orthorhombic Ti3AlO (space group #63), (110) slab, 8.7 Å thin film by DFT-PBEsol → work function φ 3.51 eV
SrGe, (001) surface slab, thickness ≈ 10 Å, Y substituted for the outermost Sr by DFT (r2SCAN) → work function φ 3.14 eV